At the DD-PBE0 on HSE06 geometries level, the In–Fe complex (In$_{Ga}$–Fe$_{Ga}$) in wurtzite gallium mononitride (charge +1, spin 2, about Cs symmetry, nucleus: Ga with 4 N at 1.93 to 1.96 Å, 3.24 Å from the atom with the most spin, mean of 2 alike) (remark: the isotropic part lacks core polarization) shows an isotropic hf interaction constant a of ⁶⁹Ga of 11.6 MHz and a ⁶⁹Ga anisotropic hyperfine parameter b (A∥ = a + 2b) of 1.93 MHz. At the DD-PBE0 on HSE06 geometries level, the N–Li complex (N$_{O}$–Li$_{Ga}$) in monoclinic gallium sesquioxide (charge 0, spin 1/2, on the O site with 3 Ga at a mean 1.91 Å and the Ga site with 6 O at a mean 2.00 Å, about C1 symmetry, nucleus: Ga with 3 O at 1.80 to 1.85 Å and 1 N at 1.94 Å, 1.94 Å from the atom with the most spin) (remark: the isotropic part lacks core polarization) shows an isotropic hf interaction constant a of ⁶⁹Ga of -99.5 MHz and a ⁶⁹Ga anisotropic hyperfine parameter b (A∥ = a + 2b) of 3.49 MHz.